a 6-atom W cluster on Ti(0001), unreacted with the surface by RPBE (remark: the same calculation in r2SCAN+rVV10 missed its lab check; rests on an intact structure that is metastable against reacting with the surface; the slab's magnetism may be an artefact) -> energy of the heaped or upright form less the flat-lying form 0.40 eV
In_4 adsorbed on a 2D h-BN monolayer, no chemical reaction with the support by HSE06+D3(BJ)//r²SCAN+rVV10 (remark: the same calculation in r2SCAN+rVV10 missed its lab check) -> energy of the heaped or upright form less the flat-lying form 0.51 eV
2 Ag atoms clustered on an α-cristobalite SiO2(101) surface having 4.9 single surface hydroxyls (one OH per Si) per nm², no chemical reaction with the support by HSE06+D3(BJ)//r²SCAN+rVV10 (remark: the same calculation in r2SCAN+rVV10 missed its lab check; the flat form isn't level) -> energy of the heaped or upright form less the flat-lying form -0.02 eV
Ta5/Cu(111), no chemical reaction with the support by r²SCAN+rVV10 (remark: this method missed its lab check) -> energy of the heaped or upright form less the flat-lying form -0.24 eV